DFT results

Calculations on the point defect Si(Ge) in ordered Sn₀.₅Ge₀.₅ (C2/m) (biaxial ε_∥ = +4.5% on (010), 5.56% Si) with r2SCAN yield a density of states within about 0.4 eV of the Fermi level of 0.420 states/eV per atom.
Calculations on a (100) slab of GeSiN₂O (P2₁) (9.7 Å slab) with RPBE yield a calculated band gap of 2.85 eV.